Calculated properties

crystal & space group & case & theory & remark & result \\
\hline
Mg6TiO8 & Fm-3m & -1% uniaxial strain along [001] & LAK & - & hole effective mass m$_h$* harmonically averaged over directions 2.013 m₀ \\
C$_2$H$_8$ZnN$_2$O$_4$Te$_2$ & No. 14 & at a pressure of 8 GPa & rVV10 & doubtful & hole effective mass m$_h$* harmonically averaged over directions 0.850 m₀ \\
ZnAg$_2$SiTe$_4$ & No. 82 & - & TASK & - & hole effective mass m$_h$* harmonically averaged over directions 0.287 m₀ \\
palmierite-type Nb$_2$Ba$_3$O$_8$ & No. 166 & biaxially strained by +1% in the (0001) plane & r²SCAN & - & hole effective mass m$_h$* harmonically averaged over directions 1.866 m₀; energy difference ΔE with respect to the unstrained lattice 0.790 meV atom⁻¹; mean in-plane stress σ$_∥$ (positive = tensile) 0.966 GPa \\